First-principles data

Rb4ZnSb2 [R-3m], on the lattice of K4ZnSb2; HSE; calculated band gap: 1.55 eV
InSbS₃ [C2/m], biaxial ε∥ = +0.5%, (100) plane; rVV10; calculated band gap: 0.99 eV
Cu₃CsS₂ [C2/m], same cell size and shape as TlCu₃S₂; r2SCAN+rVV10; calculated band gap: 0.92 eV
Y3AgAu2Cu3In3 [Imm2]; HSE12s; calculated band gap: 0.00 eV
VSTe [P3m1]; HSE06+D3(BJ); calculated band gap: 0.00 eV
NaICl₂ [P6₃/mmc]; WC; calculated band gap: 1.20 eV
CdRuBa₂O₆ [C2/m]; HSE (remark: doubtful: the cell isn't fully relaxed); calculated band gap: 1.00 eV
Sc2CoIn [P4/mmm], -1.5% biaxial strain in the (100) plane; WC; calculated band gap: 0.00 eV
LaKCs₂F₆ [Fm3̄m]; HSE; calculated band gap: 8.02 eV
AlIn₃P₃Sb [Pmm2], biaxial ε∥ = +1%, (100) plane; HSE; calculated band gap: 1.05 eV
caesium lead bromide (CsPbBr₃) [R3̄c], biaxial ε∥ = -1.5%, (0001) plane; HSE; calculated band gap: 2.55 eV
CdAlSbSe [R3m], -1% biaxial strain in the (0001) plane; GW (G0W0 from HSE06); calculated band gap: 1.57 eV
ZrTiMoPd [F-43m]; r²SCAN; calculated band gap: 0.00 eV
Ga₄In₂PSb₅ [P3m1]; HSE; calculated band gap: 0.22 eV
YNi3Cu2 [P6/mmm], +1.5% biaxial strain in the (0001) plane; HSE; calculated band gap: 0.00 eV
Zr2ZnIn [Cmmm]; HSE; calculated band gap: 0.00 eV
stannite GaZn₂CuSe₄; HISS+SOC; calculated band gap: 2.25 eV
BiVBaO₆ [P312]; B3PW91; calculated band gap: 2.51 eV
SnCuLuS₃ [P2₁/m]; HSE; calculated band gap: 2.01 eV
InAl₈ [I4/mmm]; PBEsol+D3(BJ); calculated band gap: 0.00 eV
Pd₅MnP [P4/mmm]; HSE; calculated band gap: 0.00 eV
SnAlTa₆ [Pm3̄], same cell size and shape as Ta₆AlGe; BEEF-vdW; calculated band gap: 0.00 eV
TiZrSnS6 [Cm], +1.6% biaxial strain in the (001) plane; HSE06+D3(BJ); calculated band gap: 1.14 eV
Cd4Al2AsPN8 [Pm]; HISS; calculated band gap: 2.93 eV
AgK₂Sb [Cmcm]; B3PW91; calculated band gap: 2.14 eV
Sn₂TiHf [P4/mmm], same cell size and shape as HfTiAl₂; HISS; calculated band gap: 0.00 eV
MoNbS₄ [Pm]; rVV10; calculated band gap: 0.00 eV
CdAg₂Ce [Fm3̄m], same cell size and shape as CeAg₂In; PBEsol+SOC; calculated band gap: 0.00 eV
BaCa2O3 [Immm]; DD-r2SCANH; calculated band gap: 5.14 eV
MgWS4 [C2/c]; HSE12; calculated band gap: 1.53 eV
Pt₇Ir [Fm3̄m]; HSE; calculated band gap: 0.00 eV
AlIn₃As₄ [Amm2]; GGA-PBEsol (remark: doubtful: the gap is so narrow that the bands may be crossed or inverted); calculated band gap: 0.07 eV